First-principles data

IrBa2 (#225) by PBE => magnetic moment per atom 0.00 μB per atom
HF/TFA (120 °C, 3000 Pa) by our DFT code (PBE-D3) (remark: the pressure is the additive's, beside 1,000 Pa of HF) => helper TS energy on nitride -0.64 eV, nitride etch rate via the additive pathway normalized to the total nitride etch rate 0.99, transition-state energy E_TS for the additive-assisted reaction on oxide 0.03 eV, log (base 10) of the selectivity factor for nitride 8.08
GaSb doped to 10^20.28 cm⁻³ with magnesium, grown at 700 °C in 10^−0.5 bar of hydrogen with the anion chemical potential a fraction 0.85 of the way from the anion-poor to the anion-rich limit, and subsequently annealed at 550 °C by VASP (PBEsol with hybrid band edges) => log10 p (cm^-3) 19.95, log10 of the compensating charge concentration in cm⁻³ 19.55, log₁₀(solubility/cm⁻³) 19.51, μ − μ_sat 0.232 eV
post-anneal Si (32 nm layer with [P] = 1×10²¹ cm⁻³, substrate [B] = 5×10¹⁸ cm⁻³, T = 1170 °C, t = 0.001 s) by our DFT code (PBEsol) => extent of dopant drive-in 2.05 nm, R_sheet 157 Ω/sq, junction slope 0.446 nm/decade, active dopant concentration at the surface 34.4 10¹⁹ cm⁻³
MgLi3H5 (#127) by r²SCAN => magnetic moment per atom 0.00 μB per atom
NbBaF6 (#2) by r2SCAN, with faces that a learned potential relaxed and DFT didn't => E_form of a 5 nm particle from MLFF-relaxed slabs not re-relaxed in DFT -3.627 eV atom⁻¹
UPaAs4 (#11) by r²SCAN => average volume per atom 22.0 Å³/atom
H in Rh with 100 ppm Pd at 180 °C by PBE with harmonic solubility and trapping => log₁₀[K_S,app/(mol m⁻³ Pa^−½)] -2.83
Bi4K3Te8 (#164), compare: mixture by PBE against the same mixture => energy above the competing phase assemblage with the Perdew-Burke-Ernzerhof functional 44 meV/atom
InSm6Tl7Se14 (#148) by r2SCAN+rVV10 => theoretical density 7.17 g/cm^3, E_hull (compound itself excluded from the hull) 17 meV/atom
PdSc3O (#221) by r²SCAN (remark: the magnetic order is undecided) => magnetic moment per atom 0.27 μB per atom
silicon containing 10^19.3 gallium atoms per cm³ and grown at 950 °C by our DFT code (r2SCAN) (remark: an upper limit) => log10 of the compensating charge concentration in cm⁻³ 12